First-principles data

| Crystal | Symmetry | Method | Lowest optical phonon at the zone centre (negative if imaginary) [cm⁻¹] |
|---|---|---|---|
| orthorhombic Al1 Ca1 Ga2 In1 Ir1 | Pmma | PBEsol | 53.20 |